First-principles data

H<sub>2</sub>_ads + Br_ads -> HBr_ads + H_ads on t-MoSi<sub>2</sub>(112) (Si-terminated) was studied in harmonic transition-state theory on RPBE//rev-vdW-DF2, where its base-10 logarithm of the per-site forward rate constant in s⁻¹ at 200 °C and unit coverages equals -1.9, its base-10 logarithm of the per-site forward rate constant in s⁻¹ at 300 °C and unit coverages equals 0.0, its base-10 logarithm of the per-site forward rate constant in s⁻¹ at 400 °C and unit coverages equals 1.4 and its log10(k<sub>rev</sub>/s⁻¹) at 300 °C, per site at unit coverages equals 9.8.

Within harmonic transition-state theory on r2SCAN+rVV10//rev-vdW-DF2, the reaction Rh(CH3CH(CH2)CH3)(CO)2* → Rh(CO)2* + CH3CH(CH2)CH3* on Al/Rh-terminated RhAl(110) (remark: the same calculation in rev-vdW-DF2 missed its lab check on barriers) is found to have a decadic logarithm of the forward rate coefficient in s⁻¹ at 200 °C of 8.4, a decadic logarithm of the forward rate coefficient in s⁻¹ at 300 °C of 9.2, a decadic logarithm of the forward rate coefficient in s⁻¹ at 400 °C of 9.8 and a log10(k<sub>rev</sub>/s⁻¹) at 300 °C, per site at unit coverages of 5.9.

Within harmonic transition-state theory on RPBE//rev-vdW-DF2, SiBrCl(ads) → SiCl(ads) + Br(ads) on Si-terminated Mo<sub>3</sub>Si(110) is found to have a decadic logarithm of the forward rate coefficient in s⁻¹ at 200 °C of 9.7, a decadic logarithm of the forward rate coefficient in s⁻¹ at 300 °C of 10.3, a decadic logarithm of the forward rate coefficient in s⁻¹ at 400 °C of 10.7 and a log10(k<sub>rev</sub>/s⁻¹) at 300 °C, per site at unit coverages of 9.1.

the surface step Ir(CH<sub>2</sub>CHCH<sub>2</sub>)(CO)<sub>3</sub>* + O* → Ir(CH<sub>2</sub>CCH<sub>2</sub>)(CO)<sub>3</sub>* + OH* on the (111) face of iridium was studied in harmonic transition-state theory on optB88-vdW//rev-vdW-DF2 (remark: the same calculation in rev-vdW-DF2 missed its lab check on barriers; a bond is so stretched that an adsorbate may be little more than its pieces; a ligand is bound by another atom than usual; the barrier may be far too high, as the path may not begin at the reactant's lowest pose), where its base-10 logarithm of the per-site forward rate constant in s⁻¹ at 200 °C and unit coverages equals -1.3, its base-10 logarithm of the per-site forward rate constant in s⁻¹ at 300 °C and unit coverages equals 1.3 and its base-10 logarithm of the per-site forward rate constant in s⁻¹ at 400 °C and unit coverages equals 3.1.

Within harmonic transition-state theory on r2SCAN+rVV10//rev-vdW-DF2, the dissociation of adsorbed CH<sub>2</sub>CHCHCH<sub>2</sub>O into adsorbed CH<sub>2</sub>CHCHCHO and H on Ru(0001) (remark: the same calculation in rev-vdW-DF2 missed its lab check on barriers) is found to have a decadic logarithm of the forward rate coefficient in s⁻¹ at 200 °C of 9.7, a decadic logarithm of the forward rate coefficient in s⁻¹ at 300 °C of 10.3, a decadic logarithm of the forward rate coefficient in s⁻¹ at 400 °C of 10.8 and a log10(k<sub>rev</sub>/s⁻¹) at 300 °C, per site at unit coverages of 3.8.

MoO(OH)(ads) → MoO<sub>2</sub>(ads) + H(ads) on Si-terminated Mo<sub>5</sub>Si<sub>3</sub>(110) was studied in harmonic transition-state theory on rev-vdW-DF2 (remark: this method missed its lab check on barriers), where its decadic logarithm of the forward rate coefficient in s⁻¹ at 200 °C equals 3.5, its decadic logarithm of the forward rate coefficient in s⁻¹ at 300 °C equals 5.1, its decadic logarithm of the forward rate coefficient in s⁻¹ at 400 °C equals 6.2 and its log10(k<sub>rev</sub>/s⁻¹) at 300 °C, per site at unit coverages equals 2.1.

SiClI<sub>2</sub>(ads) → SiClI(ads) + I(ads) on C54-TiSi<sub>2</sub>(131) (Si/Ti termination, a < b < c) was studied in harmonic transition-state theory on RPBE//rev-vdW-DF2, where its decadic logarithm of the forward rate coefficient in s⁻¹ at 200 °C equals 12.0, its decadic logarithm of the forward rate coefficient in s⁻¹ at 300 °C equals 12.1, its decadic logarithm of the forward rate coefficient in s⁻¹ at 400 °C equals 12.1 and its log10(k<sub>rev</sub>/s⁻¹) at 300 °C, per site at unit coverages equals 2.6.

the surface reaction O<sub>2</sub>(ad) → 2 O(ad) on Rh(111) with coadsorbed CH<sub>2</sub>CHCH<sub>2</sub> (3.0 nm⁻²) (1.01 nm² cell) was studied in harmonic transition-state theory on r2SCAN+rVV10//rev-vdW-DF2 (remark: the same calculation in rev-vdW-DF2 missed its lab check on clean surfaces' barriers; the slab's lower magnetic state isn't used), where its decadic logarithm of the forward rate coefficient in s⁻¹ at 200 °C equals 11.9, its decadic logarithm of the forward rate coefficient in s⁻¹ at 300 °C equals 12.1, its decadic logarithm of the forward rate coefficient in s⁻¹ at 400 °C equals 12.3 and its log10(k<sub>rev</sub>/s⁻¹) at 300 °C, per site at unit coverages equals -11.6.

Within harmonic transition-state theory on rev-vdW-DF2, the reaction H2* → 2 H* on Ni/Si-terminated NiSi(111) precovered with 10.4 Si per nm² (1.16 nm² cell) (remark: this method missed its lab check on clean surfaces' barriers) is found to have a decadic logarithm of the forward rate coefficient in s⁻¹ at 200 °C of 6.6, a decadic logarithm of the forward rate coefficient in s⁻¹ at 300 °C of 7.2, a decadic logarithm of the forward rate coefficient in s⁻¹ at 400 °C of 7.6, a log10(k<sub>rev</sub>/s⁻¹) at 300 °C, per site at unit coverages of -0.8 and a log10 of the fraction of gas-phase collisions with the surface that lead to reaction at 300 °C of -4.4.

Cl loss from cyclic CH(SiCl<sub>3</sub>)CHCHCHCH* to cyclic CH(SiCl<sub>2</sub>)CHCHCHCH* and adsorbed Cl on Si-terminated NbSi<sub>2</sub>(10-12) was studied in harmonic transition-state theory on optB88-vdW//rev-vdW-DF2 (remark: the same calculation in rev-vdW-DF2 missed its lab check on barriers; the surface itself rearranges), where its decadic logarithm of the forward rate coefficient in s⁻¹ at 200 °C equals -0.5, its decadic logarithm of the forward rate coefficient in s⁻¹ at 300 °C equals 1.9, its decadic logarithm of the forward rate coefficient in s⁻¹ at 400 °C equals 3.6, its log10(k<sub>rev</sub>/s⁻¹) at 300 °C, per site at unit coverages equals -4.9 and its log10 of the fraction of gas-phase collisions with the surface that lead to reaction at 300 °C equals -5.6.

the reaction NH2* + O* → NH* + OH* on Si-terminated MnP-type RhSi(011) (axes b < a < c) was studied in harmonic transition-state theory on rev-vdW-DF2 (remark: this method missed its lab check on barriers), where its base-10 logarithm of the per-site forward rate constant in s⁻¹ at 200 °C and unit coverages equals 10.9, its base-10 logarithm of the per-site forward rate constant in s⁻¹ at 300 °C and unit coverages equals 11.3, its base-10 logarithm of the per-site forward rate constant in s⁻¹ at 400 °C and unit coverages equals 11.5 and its log10(k<sub>rev</sub>/s⁻¹) at 300 °C, per site at unit coverages equals 13.1.

the reaction AlH(N(CH3)2)* → AlH* + N(CH3)2* on Al-terminated γ-TiAl(110) was studied in harmonic transition-state theory on rev-vdW-DF2 (remark: this method missed its lab check on barriers), where its decadic logarithm of the forward rate coefficient in s⁻¹ at 200 °C equals 5.6, its decadic logarithm of the forward rate coefficient in s⁻¹ at 300 °C equals 7.0, its decadic logarithm of the forward rate coefficient in s⁻¹ at 400 °C equals 7.9 and its log10(k<sub>rev</sub>/s⁻¹) at 300 °C, per site at unit coverages equals 8.6.